[hybrid DFT (HSE06)] Rb2NaP (P63/mmc), -1.5% biaxial strain in the (0001) plane: softest optical mode frequency at q = 0 (negative if unstable) = 44.51 cm^-1
[DFT (PBEsol)] CuGaC4PN3 (R3m): mean electronic dielectric constant ε∞ = 3.005, static refractive index n(0) averaged over directions = 1.734, double refraction (ne − no) = 0.228
[hybrid DFT (HSE06)] cubic double perovskite strontium aluminum niobate, +3% biaxial strain in the (111) plane, other dimensions held: computed VBM–CBM gap = 4.38 eV
[hybrid DFT (HSE06)] TaWMo2 (Cmmm): ΔHf = -0.07 eV/atom